We ran rev-vdW-DF2//r²SCAN+rVV10 on the etch step (*N)3Si(NH2) + HF(g) → (*N)2SiF(NH2) + *NH (HF breaking the Si-N back bond) on β-Si3N4(10-10) with 4.5 × 10¹⁴ NH2/cm² and 4.5 × 10¹⁴ NH/cm² (lateral cell size: 1.32 nm²) (remark: not checked against measurements) and found that its adsorption energy before reaction (negative if bound) is -0.84 eV, its reaction energy (from the separated reactants to the product) is -0.48 eV and its reaction energy (from the separated reactants to the product, at the best site found) is -0.77 eV.